First-principles data

Q: What does MACE-MPA-0 (machine-learned potential) give for Y$_{3}$CoNi$_{2}$ in P4/mmm, #123?
A: The stiffness matrix element C44 is 27.86 GPa, the Poisson's ratio ν$_{H}$ in the Hill approximation is 0.315, the aggregate compressional wave velocity V$_{P}$ is 4.518 km/s, the polycrystalline shear wave velocity is 2.346 km/s and the θ$_{D}$^el is 291.1 K.

Q: What does MACE-MPA-0 (machine-learned potential) give for SnPb$_{4}$SeTe$_{4}$ in C2/m, #12?
A: The volume is 33.8 Å³/atom.

Task: estimate the B3LYP result for Ga$_{4}$AsPSb$_{2}$ in I$\bar{4}$, #82 (ε_[100] = +1.5%, uniaxial).
Answer: volume 26.3 Å³/atom

Task: estimate the DFT (LDA) result for Pb$_{3}$S$_{2}$BrCl in Cm, #8.
Answer: hole effective mass (harmonic mean over directions) 0.449 m0, maximum zone-centre vibrational frequency of the computational cell 243.3 1/cm and ΔH$_{mix}$ relative to Pb$_{3}$S$_{2}$Br$_{2}$ (C2/m) and Pb$_{3}$S$_{2}$Cl$_{2}$ (C2/m) 0.948 meV/atom

Q: What does DFT-r2SCAN give for Zr3Si4C7 in R3m?
A: The conduction-band effective mass is 0.57 m0.

Q: What does DFT-r2SCAN give for Sr$_{2}$Au$_{4}$ZnAgAl$_{4}$ in C2/m, #12 (under an applied pressure of 0.5 GPa)?
A: The volume is 20.8 Å³/atom.

Q: What does DFT-r2SCAN give for Ag$_{2}$LaPtGa in I4mm, #107 (at the lattice parameters of Mg$_{2}$LaPtGa)?
A: The DOS within ~0.2 eV of E$_{F}$ is 0.440 states/eV per atom, the polarization-averaged intraband plasma energy is 4.056 eV, the ħω_p,ab is 4.048 eV, the free-carrier plasma energy in the c direction is 4.073 eV, the ρ$_{0λ}$ averaged over transport directions is 19.41 10⁻¹⁶ Ω m² and the in-plane ρλ product is 19.10 10⁻¹⁶ Ω m².

Q: What does DFT-HSE06 give for Cd2MgZn3Se6 in P1 (on the lattice of Cd2MgZn3S6)?
A: The calculated VBM–CBM gap is 2.71 eV.

Task: estimate the PET-OMAD-S (machine-learned potential) result for BeSe in P4$_{2}$/mnm, #136.
Answer: volume 17.7 Å³/atom

Q: What does DFT-PBEsol give for ZrTaSi in P4/nmm, #129?
A: The volume is 17.8 Å³/atom.

Task: estimate the HSE12s+SOC result for V3Mo5 in P4/mmm (remark: doubtful: the average over energy may be far from the value at the Fermi level itself, and can even change the other way).
Answer: DOS within ~0.2 eV of E$_{F}$ 0.476 states/eV per atom

Q: What does DFT-r2SCAN give for inverse perovskite Ti$_{3}$InN (+1% isotropic strain within the (001) plane) (remark: without LO-TO splitting)?
A: The highest-frequency Γ mode without LO–TO splitting is 608 1/cm.

Task: estimate the DFT-PBEsol result for chalcopyrite BeGeN$_{2}$ (remark: without LO-TO splitting).
Answer: highest-frequency Γ mode without LO–TO splitting 772 1/cm

Q: What does PET-OMAD-S+D3(BJ) (machine-learned potential) give for zinc-blende CdTe in F-43m?
A: The lattice thermal conductivity (κ$_{xx}$ + κ$_{yy}$ + κ$_{zz}$)/3 at room temperature is 5.886 W m⁻¹ K⁻¹ and the orientation-averaged phonon thermal conductivity at room temperature for isotopically pure material is 6.029 W m⁻¹ K⁻¹.
Measurements on it find a thermal conductivity of 5.85 W/(m K) (sphalerite, 300 K).

Task: estimate the DFT (LDA) result for BiRhBr$_{6}$ in C2, #5.
Answer: calculated VBM–CBM gap 1.00 eV

Q: What does DFT-HSE06 give for Sr2TlInBrCl5 in P1 (remark: doubtful: it includes the strain energy of another functional's geometry)?
A: The ΔH$_{mix}$ relative to Sr$_{2}$TlInBr$_{6}$ (R3) and Sr$_{2}$TlInCl$_{6}$ (R3) is 0.746 meV/atom.

Q: What does DFT-HSE06 give for Ti$_{5}$MoCo$_{4}$ in P4/mmm, #123 (+0.75% isotropic strain within the (110) plane)?
A: The volume is 13.5 Å³/atom.

Task: estimate the DFT-PBEsol result for MgBeSn2P2As2 in P1 (+1% biaxial strain in the (001) plane).
Answer: volume 23.5 Å³/atom

Q: What does DFT-r2SCAN give for BaMgPt$_{2}$Al in I$\bar{4}$m2, #119?
A: The ρλ product along [001] is 18.25 10⁻¹⁶ Ω m².

Task: estimate the SevenNet-0 (machine-learned potential) result for RbAu3S2 in P-3m1.
Answer: bulk modulus K 9 GPa

Task: estimate the DFT-r2SCAN result for Heusler MnPd$_{2}$In (-0.75% isotropic strain within the (001) plane).
Answer: net magnetization 1.11 μ_B/atom

Q: What does DFT-PBEsol give for Sn3PbSi in R3m?
A: The DOS within ~0.2 eV of E$_{F}$ is 0.148 states/eV per atom.

Q: What does r2SCAN+D4 give for KInO$_{2}$ in P6$_{3}$/mmc, #194?
A: The lowest zone-centre optic mode frequency (negative when imaginary) is 55.13 1/cm, the relative permittivity ε$_{r}$ (electronic contribution, averaged over directions) is 3.598, the zero-frequency electronic refractive index (directional average) is 1.897 and the signed birefringence (n$_{ε}$ − n$_{ω}$) is -0.161.

Task: estimate the GFN1-xTB (tight binding) result for InGa$_{3}$P$_{2}$As$_{2}$ in R3m, #160 ([0001], [1$\bar{1}$00] shear strain component = +3.38%) (remark: without LO-TO splitting).
Answer: highest-frequency Γ mode without LO–TO splitting 342 1/cm

Task: estimate the WC result for Sr$_{4}$SnTe$_{5}$ in I4/mmm, #139 (ε_[001] = -1.5%, uniaxial).
Answer: volume 34.9 Å³/atom

Q: What does r2SCAN+D3(BJ)-ATM give for KZn2BSe3Cl2 in R32, No. 155?
A: The hole effective mass (harmonic mean over directions) is 0.574 m0.

Q: What does DFT-HSE06 give for BaSrMg$_{4}$In$_{2}$Ga$_{2}$ in Amm2, #38?
A: The volume is 27.2 Å³/atom.

Q: What does PET-MAD-S 1.6 (machine-learned potential) give for ordered Sc$_{0.2}$Ga$_{0.8}$N in I4/m, #87?
A: The G$_{VRH}$ is 144.0 GPa, the Young's modulus E in the Hill approximation is 359.9 GPa, the stiffness matrix element C11 is 418.7 GPa, the stiffness matrix element C12 is 157.4 GPa, the stiffness matrix element C13 is 168.2 GPa and the stiffness matrix element C33 is 336.8 GPa.

Q: What does DFT-PBEsol give for ordered Hg$_{0.5}$Cd$_{0.5}$S in Cm, #8 (at the lattice parameters of HgZnS$_{2}$) (remark: without LO-TO splitting)?
A: The highest-frequency Γ mode without LO–TO splitting is 358 1/cm.

Task: estimate the PBEsol+DMFT result for Rb2MnF4 in I4/mmm.
Answer: calculated VBM–CBM gap 6.07 eV

Q: What does DFT-PBEsol give for Ta$_{2}$VIr$_{3}$Rh$_{3}$Zn$_{3}$ in Imm2, #44?
A: The heat of formation is -0.52 eV per atom.

Q: What does r2SCAN+D3(BJ) give for Ti6Al3CN2 in C2/m (on the lattice of Hf6Al3CN2)?
A: The DOS within ~0.4 eV of E$_{F}$ is 0.644 states/eV per atom.